First-principles data

[r2SCAN] low-density a-InGaZnO4 (ρ = 4.75 g/cm³), Ga atom (bonded to 4 O at 1.81 to 1.89 Å) (the lower in coupling of 2 such), quenched structure 7, no defects (remark: such values missed their lab check; a learned potential made the glass): C_Q(⁷¹Ga) = -17.0 MHz, asymmetry parameter η of the electric field gradient tensor = 0.41
[HSE06 on r2SCAN geometries] a-Ga2O3, Ga atom (bonded to 5 O; to 6 O without the defect; 1.98 Å from the defect) at an O vacancy (charge 0; the missing O was bonded to 4 Ga; nearest metals Ga at 1.4 Å, Ga at 2.0 Å, Ga at 2.1 Å, Ga at 2.2 Å and Ga at 3.4 Å) (remark: such values missed their lab check; a learned potential made the glass): C_Q(⁷¹Ga) = -20.2 MHz